beta-Si3N4 (P63/m), vacancy of N next to a vacancy of Si, charge +1, spin 1, on the N site with 3 Si at a mean 1.73 Å, about C1 symmetry, nucleus: N with 2 Si at 1.69 to 1.70 Å, with the most spin | hybrid DFT (HSE06) | principal component of A(¹⁴N) with the smallest absolute value: 1.52 MHz | principal component of A(¹⁴N) with the second-largest magnitude: 3.83 MHz | principal ¹⁴N hyperfine coupling constant of largest magnitude: 56.7 MHz | core contribution to A_iso(¹⁴N): -18.5 MHz
gallium(III) nitride, Ti interstitial (Ti_i), charge +1, spin 3/2, about C3v symmetry, nucleus: N with 4 Ga at 1.92 to 2.05 Å and 1 Ti at 2.18 Å, 2.18 Å from the atom with the most spin, mean of 3 alike | hybrid DFT (HSE06) (remark: the ground state is unsure) | principal component of A(¹⁴N) with the smallest absolute value: 0.26 MHz | principal component of A(¹⁴N) with the second-largest magnitude: 2.45 MHz | principal ¹⁴N hyperfine coupling constant of largest magnitude: 3.54 MHz | core contribution to A_iso(¹⁴N): -1.68 MHz